Simulation summary

Within r²SCAN, Nb3WIr2Pt6 [Pmm2] is found to have an E_form of -0.63 eV per atom. Zr5Ga4Si [#63] was studied in r²SCAN, where its E_form equals -0.77 eV per atom. Within r2SCAN+rVV10, Rb2MoS4 (rubidium tetrathiomolybdate) [#62] is found to have an E_form of -1.14 eV per atom. Within r2SCAN+D4, ZnAl2S4 [P-3m1] is found to have an E_form of -1.10 eV per atom. Within r2SCAN+rVV10, Li3TaSe4 [I-43m] is found to have an E_form of -1.19 eV per atom. Within r2SCAN+rVV10, RbHgI3 [P4/mmm] is found to have an E_form of -0.88 eV per atom. InGaAs2 [I-42d] was studied in r²SCAN, where its E_form equals -0.41 eV per atom. TaTe2 (tantalum ditelluride) [#12] was studied in r2SCAN+D4, where its E_form equals -0.41 eV per atom. Within r2SCANh, Sr5CaCu12Si6Se24 [C2] is found to have an E_form of -0.89 eV per atom. Within HSE, Y2MgGeO6 [P21/c] is found to have an E_form of -2.98 eV per atom. NaBaBP2 [#69] was studied in r²SCAN, where its E_form equals -0.65 eV per atom. Within r²SCAN, Ba3LaBC25F5 [P3] is found to have an E_form of -0.93 eV per atom. Within r²SCAN, Hf3GeN [#63] is found to have an E_form of -1.22 eV per atom. Rh15IrAs8 [#111] was studied in r²SCAN, where its E_form equals -0.50 eV per atom. Within r²SCAN, Ti4MoN6 [#12] is found to have an E_form of -1.53 eV per atom. Ba2OsO6 [I4/m] (no spin) was studied in r²SCAN, where its E_form equals -2.08 eV per atom.